With DFT-LDA, we obtain for NbV2Ge6 in C222 a DOS near E_F (about ±0.2 eV) of 0.556 states/eV per atom. With r2SCAN-L, we obtain for Cu2Rh in Cmcm a DOS near E_F (about ±0.2 eV) of 1.101 states/eV per atom. Calculations on Mo2V in P-3m1 with WC yield a DOS near E_F (about ±0.2 eV) of 0.574 states/eV per atom and a Fermi velocity averaged over the Fermi surface of 6.208 10⁵ m/s. With DFT-LDA, we obtain for HgPb2Sn2Te5 in Cm a DOS near E_F (about ±0.2 eV) of 0.166 states/eV per atom.